Cu₂Zn₂Ge in P3̄m1 by r2SCAN -> electronic density of states near the Fermi level (within about 0.4 eV) 0.226 states/eV per atom
RhIn₂ in P4/mmm by r2SCAN -> electronic density of states near the Fermi level (within about 0.4 eV) 0.462 states/eV per atom
CoIr₂Si₂ in P3̄m1 by r2SCAN -> electronic density of states near the Fermi level (within about 0.4 eV) 0.251 states/eV per atom
Ru₂Co₂Cu₂AlGa in P4mm, SL with (m, n) = (2, 2) by r2SCAN -> electronic density of states near the Fermi level (within about 0.4 eV) 0.794 states/eV per atom, spin polarization around the Fermi energy -57.66 %, maximum site-projected spin moment 1.453 Bohr magnetons